DFT results

With r2SCAN ΔSCF, we obtain for a pair made of Hf at the In position and Mg at the Zn position in InGaZnO$_4$ (P2/m) (Ga and Zn ordered in rows, charge +1, on the In site with 6 O at 2.17 to 2.23 Å, atom: O with 1 Ga at 1.88 Å, 1 Mg at 1.98 Å, 1 Zn at 2.01 Å and 1 Hf at 2.33 Å, 2.0 Å from the defect) (remark: such values missed their lab check) a ΔE$_B$(O 1s) relative to the same site in the perfect lattice of 0.35 eV, an O 1s binding energy minus its site-averaged value in the defect-free lattice of 0.43 eV, an initial-state component of the oxygen 1s XPS chemical shift, referenced to the same crystallographic site in the defect-free host of 0.22 eV and a core-hole screening component of the oxygen 1s XPS chemical shift vs. the same crystallographic site in the defect-free crystal of 0.13 eV.

With r2SCAN ΔSCF on r2SCAN+rVV10 geometries, we obtain for an O atom (in O2; bonded to O, and to Si of the surface) of reacted O2 (turned into CH3O2 (with CH3 from the slab, on Si)) on CH$_3$-capped (101) facet of SiO$_2$ in the α-cristobalite phase with 4.9 Si–CH$_3$ bonds per nm² (adsorbate coverage of 0.61 per nm²) (remark: not checked against measurements; other products may be lower) a XPS chemical shift of O 1s vs. O bonded to 2 H in H$_2$O(g) of -1.94 eV, an initial-state contribution to the O 1s core-level shift relative to O bonded to 2 H in gas-phase H$_2$O of 0.97 eV and a final-state contribution to the O 1s core-level shift relative to O bonded to 2 H in gas-phase H$_2$O of -2.91 eV.